DFT results

near-interfacial O_i defect in an a-HfO2/a-InGa3Zn2O8 stack, 3.4 Å from interface 2 in a-HfO2, coordinated by 2 Hf and 1 O in the +2 charge state and by 3 Hf in the -2 charge state by r²SCAN (remark: one site in one model; a metastable level in HSE06; the glass itself may hold the carrier; the defect moves or rebonds away from this site; its depth differs with its charge; the same calculation in HSE06 missed its lab check) -> thermodynamic transition level ε(0/-1) relative to the valence band maximum of amorphous InGa3Zn2O8 0.65 eV, thermodynamic transition level ε(0/-2) relative to the valence band maximum of amorphous InGa3Zn2O8 0.54 eV, thermodynamic transition level ε(-1/-2) relative to the valence band maximum of amorphous InGa3Zn2O8 0.42 eV